According to DFT-PBEsol, CaCoNiP$_2$ in I$\bar{4}$m2 (+3.6% [001] uniaxial strain) has a mean transverse normal strain of -0.810 %.